calcium scandium bismuth oxide (Ca2ScBiO6) (space group No. 14), Sn_Bi defect, 1 in every 4 substituted / OFR2 / cell spin magnetic moment 1.001 μ_B / highest spin moment of any atom 0.129 μ_B
FeF3 (space group I41/amd), Co substituting for Fe, 1 in 8 / PBEsol / cell spin magnetic moment 1 μ_B / highest spin moment of any atom 3.955 μ_B
FeVO4 (space group I-4m2), Cl substituting for O, 1 in 16 / PBEsol (remark: doubtful: the moment doesn't fit the electron count, so bands are partly filled on this k-mesh) / cell spin magnetic moment 0.513 μ_B / highest spin moment of any atom 3.463 μ_B
hafnium titanium tin sulfide (HfTi2SnS8) (space group No. 156), neutral V_S defect (site 6 of 8), simulation box of 36 atoms / MGGAC (remark: doubtful: the moment doesn't fit the electron count, so bands are partly filled on this k-mesh) / cell spin magnetic moment 1.737 μ_B / highest spin moment of any atom 0.581 μ_B
magnesium aluminate spinel, Mo_Al defect, 1 in every 16 substituted / TASK / cell spin magnetic moment 3.014 μ_B
WGeAs (space group C2/m), neutral Ge vacancy, 36-atom cell / BEEF-vdW (remark: doubtful: the moment doesn't fit the electron count, so bands are partly filled on this k-mesh) / cell spin magnetic moment 0.524 μ_B / highest spin moment of any atom 0.203 μ_B
potassium copper phosphide (K2CuP) (space group No. 63), neutral V_K defect, simulation box of 32 atoms / LDA (remark: doubtful) / cell spin magnetic moment 0.203 μ_B / highest spin moment of any atom 0.038 μ_B
Al3B5N5P3 (space group No. 8), neutral V_Al defect (site 3 of 3), simulation box of 32 atoms / rVV10 (remark: doubtful: the moment doesn't fit the electron count, so bands are partly filled on this k-mesh) / cell spin magnetic moment 0.846 μ_B / highest spin moment of any atom 0.111 μ_B
Cd8SSe2Te5 (space group Pmm2), neutral Cd vacancy (next to 2 Se and 2 Te), 32-atom cell / Hartree-Fock (remark: doubtful: the moment doesn't fit the electron count, so bands are partly filled on this k-mesh) / cell spin magnetic moment 1.5 μ_B / highest spin moment of any atom 0.667 μ_B
lithium niobite (LiNbO2) (space group No. 194), Co_Nb defect, doped with 25% cobalt / TASK (remark: doubtful: the moment doesn't fit the electron count, so bands are partly filled on this k-mesh) / cell spin magnetic moment 3.722 μ_B / highest spin moment of any atom 2.874 μ_B
germanium disulfide (GeS2) (space group No. 43), Rh_Ge defect (site 2 of 2), 1 in every 12 substituted / PBEsol / cell spin magnetic moment 1 μ_B / highest spin moment of any atom 0.297 μ_B
indium gallium aluminum nitride (In2GaAl5N8) (space group No. 8), neutral V_N defect (site 6 of 8), simulation box of 32 atoms / r²SCAN+D3(BJ) / cell spin magnetic moment 0.989 μ_B / highest spin moment of any atom 0.068 μ_B